DFT results

Task: estimate the BEEF-vdW result for rhombohedral LuCo3 in R-3m.
Answer: volume per atom 14.3 Å^3/atom